According to DFT-PBEsol, Ni2FeAl (space group Fm-3m) has a density of states within about 0.2 eV of the Fermi energy of 1.002 states/eV per atom, an average band velocity magnitude at E<sub>F</sub> of 2.825 10⁵ m/s, a spin polarization near the Fermi level of -56.10 % and a maximum site-projected spin moment of 2.683 Bohr magnetons.